DFT results

AuCu3-type LaPd3 / PET-OMat-S (machine-learned potential) / longitudinal speed of sound in a polycrystal: 4.078 km/s / transverse speed of sound in a polycrystal: 2.118 km/s / elastic Debye temperature: 264.8 K
orthorhombic FeCoMnNi (#47) / MACE-MPA-0 (machine-learned potential) (remark: not the ground state) / shear modulus (Hill average): 85.64 GPa / Young's modulus (Hill average): 215.8 GPa / Poisson's ratio (Hill average): 0.260 / longitudinal speed of sound in a polycrystal: 5.665 km/s / transverse speed of sound in a polycrystal: 3.226 km/s / elastic Debye temperature: 472.6 K [lab value: FeCoMnNi (Fm-3m): shear modulus 77 GPa (polycrystal), Poisson's ratio 0.22 (polycrystal)]
tetragonal LiAg2Al (#123), ordering with P4/mmm symmetry, 33% of pairs unlike / r2SCAN / density: 6.691 g/cm³ / mean distance to the nearest neighbour: 2.716 Å
hexagonal B2NP (#187) / optB88-vdW / elastic constant C13: 2.96 GPa / elastic constant C33: 34.10 GPa / elastic constant C44: 9.33 GPa